First-principles data

We ran r2SCAN on a neutral Ge vacancy (next to 3 Se and 3 Te) in SnGe2SeTe2 (space group P3m1) (24-atom cell, from the pure elements) (remark: doubtful: it includes the strain energy of another functional's geometry) and found that its formation energy is 0.25 eV.
We ran PBE+D3(BJ) on a neutral Sb vacancy (next to 2 Se and 4 Te) in Sb4SeTe5 (space group P-1) (30-atom cell, from the pure elements) and found that its formation energy is 1.68 eV.